PBEsol predicts that Cd2AsP3 (C2) has a lattice constant a of 9.021 Å, a lattice constant b of 7.589 Å and a lattice constant c of 4.487 Å.

r2SCAN gives Zr_Hf in trigonal Ti2HfCN2 (P3m1) (1/4 substitution) a lattice constant a of 3.107 Å, a lattice constant c of 7.555 Å, a mean distance from the doped site to its 6 nearest neighbours of 2.264 Å and a change in volume per atom of 0.417 %.

PBE predicts that C_N (next to 3 In and 3 Sc) in trigonal Sc2InN3 (P-3m1) (1/12 substitution) has a lattice constant a of 3.264 Å, a lattice constant c of 7.902 Å, a mean distance from the doped site to its 6 nearest neighbours of 2.299 Å and a change in volume per atom of 0.963 %.

PBEsol gives Hf_Ti (site 2 of 2) in monoclinic ordered Zr0.25Ti0.75Si2 (Cm) (1/6 substitution) a lattice constant a of 7.171 Å, a lattice constant b of 7.199 Å, a lattice constant c of 7.144 Å, a mean distance from the doped site to its 10 nearest neighbours of 2.718 Å and a change in volume per atom of 1.824 %.

PBE predicts that orthorhombic ordered Ta0.75Nb0.25C (Cmmm) has a lattice constant a of 6.336 Å, a lattice constant b of 8.942 Å and a lattice constant c of 3.167 Å.

PBEsol gives cubic Hf2Mn (Fd-3m) a lattice constant a of 11.86 Å.

PBE+D3(BJ) gives In2SeS (R3m) a lattice constant a of 3.946 Å, a lattice constant c of 24.41 Å, a density of 5.154 g/cm³, a mean distance to the nearest neighbour of 2.592 Å and a mean spacing of the layers of 8.138 Å.

PBE gives N_O (site 4 of 5) in rhombohedral ordered Mg0.4Zn0.6O (R3m) (20% N substitution) a lattice constant a of 3.244 Å, a lattice constant c of 40.30 Å, a mean distance from the doped site to its 4 nearest neighbours of 1.990 Å and a change in volume per atom of -0.585 %.

PBE gives Al substituting for Si (site 2 of 2) in α-Si3N4 (P31c) (1 in 12) a lattice constant a of 7.880 Å, a lattice constant c of 5.654 Å, a mean distance from the doped site to its 4 nearest neighbours of 1.844 Å and a change in volume per atom of 1.729 %.

PBEsol predicts that trigonal ordered Ge0.0625Si0.9375 (P3m1) has a lattice constant a of 3.841 Å and a lattice constant c of 25.38 Å.

PBE gives Sc2TaNbO8 (Cmmm) a lattice constant a of 6.704 Å, a lattice constant b of 6.925 Å, a lattice constant c of 6.268 Å, a density of 5.612 g/cm³, a mean distance to the nearest neighbour of 2.007 Å and a shortest distance between two atoms of 1.965 Å.

PBE gives chalcopyrite copper gallium selenide a lattice constant a of 5.693 Å and a lattice constant c of 11.27 Å. Experiment gives CuGaSe2 (I-42d) a = 5.596, c = 11.004 Å (chalcopyrite).

r2SCAN predicts that Cd_Ga in monoclinic ScGaAl2N4 (Pm) (1/4 substitution) has a lattice constant a of 5.241 Å, a lattice constant b of 3.238 Å, a lattice constant c of 5.600 Å, a mean distance from the doped site to its 4 nearest neighbours of 2.180 Å and a change in volume per atom of 2.393 %.

r2SCAN gives monoclinic Ga2Al2SnO8 (C2/m) a lattice constant a of 11.96 Å, a lattice constant b of 3.054 Å, a lattice constant c of 9.467 Å and a β of the conventional cell of 123.2 °.

PBE gives monoclinic InAlPAs (Pm) a lattice constant a of 5.836 Å, a lattice constant b of 4.124 Å and a lattice constant c of 12.38 Å.

PBE+D3(BJ) predicts that trigonal Cd2AsI (P3m1) has a lattice constant a of 4.502 Å, a lattice constant c of 7.565 Å, a density of 5.335 g/cm³, a mean distance to the nearest neighbour of 2.683 Å and a mean spacing of the layers of 7.565 Å.

PBE predicts that tetragonal ordered InTe0.5Se0.5 (P4/mmm) has a lattice constant a of 4.315 Å, a lattice constant c of 6.156 Å, a density of 6.318 g/cm³, a mean distance to the nearest neighbour of 3.051 Å and a shortest distance between two atoms of 3.051 Å.

r2SCAN predicts that Mg_In (next to 1 As, 1 P and 2 Sb) in monoclinic In2Al2SbPAs2 (Pm) (12.5% Mg substitution) has a lattice constant a of 6.000 Å, a lattice constant b of 4.102 Å, a lattice constant c of 8.469 Å, a mean distance from the doped site to its 4 nearest neighbours of 2.672 Å and a change in volume per atom of -0.788 %.

PBE+D3(BJ) gives P_S in monoclinic Hg3S2Se (C2) (1/8 substitution) a lattice constant a of 7.287 Å, a lattice constant b of 4.138 Å, a lattice constant c of 9.603 Å, a mean distance from the doped site to its 2 nearest neighbours of 2.432 Å and a change in volume per atom of -1.662 %.

LDA predicts that Mn_Zn (next to 1 S and 3 Te) in monoclinic Cd3Zn2S4Te (Cm) (1/6 substitution) has a lattice constant a of 6.975 Å, a lattice constant b of 4.026 Å, a lattice constant c of 16.73 Å, a mean distance from the doped site to its 4 nearest neighbours of 2.498 Å and a change in volume per atom of 0.295 %.

PBEsol gives Cd substituting for Al (site 1 of 2) in ScAlN2 (P-3m1) (1 in 12) a lattice constant a of 3.044 Å, a lattice constant c of 14.87 Å, a mean distance from the doped site to its 6 nearest neighbours of 2.242 Å and a change in volume per atom of 2.078 %.

PBE gives F_O (6-fold site) in rhombohedral BST50 (R3m) (16.7% F substitution) a lattice constant a of 5.725 Å, a lattice constant c of 13.93 Å, a mean distance from the doped site to its nearest neighbour of 2.195 Å and a change in volume per atom of 1.055 %.

PBEsol predicts that Sb_S in rhombohedral BaPbS2 (R-3m) (1/14 substitution) has a lattice constant a of 4.382 Å, a lattice constant c of 21.23 Å, a mean distance from the doped site to its 6 nearest neighbours of 3.208 Å and a change in volume per atom of 1.776 %.

r2SCAN predicts that orthorhombic hafnium trialuminide (Fmmm) has a lattice constant a of 5.620 Å, a lattice constant b of 5.621 Å, a density of 6.401 g/cm³, a mean distance to the nearest neighbour of 2.811 Å and a mean distance from Hf to its 12 nearest neighbours of 2.880 Å. In experiments on HfAl3 (I4/mmm), the density is 6.31 g/cm³ (X-ray).